{"formula": "rhombohedral WMnLi2O6", "sg": "R3", "xc": "HSE06", "theoretical VBM–CBM gap [eV]": 2.7}
{"formula": "trigonal AlNiCuF6", "sg": "P-31c", "xc": "r²SCAN+U", "maximum sphere-projected spin moment [μ_B]": 1.73}
{"formula": "tetragonal AgIr2Mg3", "sg": "P4/mmm", "xc": "r2SCAN", "atomic volume [Å³/atom]": 16}
{"formula": "orthorhombic Pd3Sr3Si2", "sg": "Pnma", "xc": "r2SCAN", "first-neighbor distance r(Pd–Si) [Å]": 2.45, "first-neighbor distance r(Sr–Pd) [Å]": 2.91}
{"formula": "PbPa2MoO8", "sg": "Cmmm", "xc": "r2SCAN", "electric field gradient (EFG) Vzz at lead nuclei [×10²¹ V/m²]": 20.0, "electric field gradient asymmetry η at the lead nucleus": 0.77, "electric field gradient (EFG) Vzz at molybdenum nuclei [×10²¹ V/m²]": 1.99, "electric field gradient asymmetry η at the molybdenum nucleus": 0.91, "absolute value of eQV_zz/h at the molybdenum nucleus [MHz]": 1.06, "highest-frequency Mo NQR line [MHz]": 0.284}
{"formula": "K3NpCl6", "sg": "P21/c", "xc": "r²SCAN+rVV10", "size of the spin moment per neptunium atom with spin-orbit interaction included [μ_B]": 3.56, "total spin magnetic moment with spin-orbit coupling [μB per formula unit]": 3.88}
{"formula": "Rb2PaO4", "sg": "I4/mmm", "xc": "r2SCAN", "size of the spin moment per oxygen atom with spin-orbit interaction included [μ_B]": 0.07, "total spin magnetic moment with spin-orbit coupling [μB per formula unit]": 0.35}
{"formula": "monoclinic GaAg5", "sg": "C2/m", "xc": "r2SCAN", "optical reflectivity R at 450 nm [%]": 71, "optical reflectivity R at 550 nm [%]": 77, "optical reflectivity R at 633 nm [%]": 83, "optical reflectivity R at 650 nm [%]": 84}
{"formula": "Ruddlesden-Popper ZrBa2O4", "sg": "I4/mmm", "xc": "r2SCAN", "electric field gradient (EFG) Vzz at barium nuclei [×10²¹ V/m²]": -7.34, "electric field gradient asymmetry η at the barium nucleus": 0.00, "absolute value of eQV_zz/h at the barium nucleus [MHz]": 41.9, "highest-frequency Ba NQR line [MHz]": 21.0, "electric field gradient (EFG) Vzz at zirconium nuclei [×10²¹ V/m²]": -1.47, "electric field gradient asymmetry η at the zirconium nucleus": 0.00}
{"formula": "rhombohedral Ga3Co14Y2", "sg": "R3m", "xc": "r2SCAN", "Y 4d orbital occupancy per atom": 2.3, "barycentre of the filled part of the Y 4d band referenced to the Fermi energy [eV]": -2.71, "Co 3d orbital occupancy per atom": 7.8, "barycentre of the filled part of the Co 3d band referenced to the Fermi energy [eV]": -2.80, "Ga 4s orbital occupancy per atom": 1.3, "barycentre of the filled part of the Ga 4s band referenced to the Fermi energy [eV]": -7.50}
{"formula": "tetragonal W5Ta3", "sg": "P4/mmm", "xc": "r2SCAN", "mean atoms-in-molecules (AIM) basin volume for Ta [Å³]": 14.6, "mean atoms-in-molecules (AIM) basin volume for W [Å³]": 17.8}
{"formula": "FeNi6Sb", "sg": "P4/mmm", "case": "121Sb Mössbauer spectrum", "xc": "r2SCAN", "chemical isomer shift of antimony with respect to InSb [mm/s]": 2.93, "Sb quadrupole interaction eQV_zz [mm/s]": -2.51, "electric field gradient (EFG) Vzz at antimony nuclei [×10²¹ V/m²]": 5.74, "electric field gradient asymmetry η at the antimony nucleus": 0.00}
{"formula": "triclinic C12H21NO2", "sg": "P-1", "xc": "r²SCAN+rVV10", "electron density-of-states effective mass [m₀]": 6.3, "300 K effective density of conduction-band states NC [per cm³]": 4e+20, "E_CB2 − E_CB1 [eV]": 0.52, "valence band DOS mass [m₀]": 18, "NV (300 K) [per cm³]": 1.9e+21, "energy spacing of the two uppermost valence bands [eV]": 0.00}
{"formula": "tetragonal Zn4Au8Ca", "sg": "I4/mmm", "xc": "r2SCAN", "mean net atomic charge of Ca from Bader analysis [e]": 1.49, "mean net atomic charge of Au from Bader analysis [e]": -0.46, "mean net atomic charge of Zn from Bader analysis [e]": 0.55}
{"formula": "NiIrPt", "sg": "P4/nmm", "xc": "r2SCAN", "ε2 at 3 eV excluding the intraband (Drude) term": 13, "ε2 at 5 eV excluding the intraband (Drude) term": 5.3}
{"formula": "monoclinic TcLaO4Br", "sg": "C2/m", "xc": "r2SCAN", "electron density-of-states effective mass [m₀]": 3.7, "300 K effective density of conduction-band states NC [per cm³]": 1.8e+20, "energy of the next same-spin conduction band above the lowest conduction band [eV]": 0.20, "valence band DOS mass [m₀]": 17, "NV (300 K) [per cm³]": 1.8e+21, "energy offset ΔE to the next same-spin valence band [eV]": 0.00}
{"formula": "tetragonal Cs5P2I", "sg": "I4/mcm", "xc": "r²SCAN+rVV10", "electric field gradient (EFG) Vzz at phosphorus nuclei [×10²¹ V/m²]": 10.4, "electric field gradient asymmetry η at the phosphorus nucleus": 0.08, "electric field gradient (EFG) Vzz at iodine nuclei [×10²¹ V/m²]": 3.06, "electric field gradient asymmetry η at the iodine nucleus": 0.00, "absolute value of eQV_zz/h at the iodine nucleus [MHz]": 50.9, "highest-frequency I NQR line [MHz]": 15.3}
{"formula": "hexagonal TiHfP", "sg": "P-62m", "xc": "r2SCAN", "B0 [GPa]": 169}
{"formula": "monoclinic Ru3NiP8", "sg": "P2/m", "xc": "HSE06", "theoretical VBM–CBM gap [eV]": 0.0}
{"formula": "Fe7Co", "sg": "Immm", "xc": "r2SCAN", "on-site magnetic moment m_Co [μ_B]": 1.91}
{"formula": "monoclinic IrAg3F7", "sg": "Cm", "xc": "HSE06", "magnitude of the largest Ir magnetic moment within atomic spheres [μ_B]": 0.52}
{"formula": "orthorhombic IrNiMnV", "sg": "Pmmm", "xc": "r2SCAN", "B0 [GPa]": 197}
{"formula": "triclinic RuCuO3F", "sg": "P-1", "xc": "r2SCAN", "shear modulus [GPa]": 53.0, "tensile modulus [GPa]": 136, "Poisson's ratio (μ)": 0.29, "calculated density [g/cm³]": 5.60, "hydrostatic bulk modulus [GPa]": 93.9, "universal anisotropic index": 2.5}
{"formula": "cubic Mn23C6", "sg": "Fm-3m", "xc": "r2SCAN", "density of states at the Fermi level [per eV per atom]": 0.38}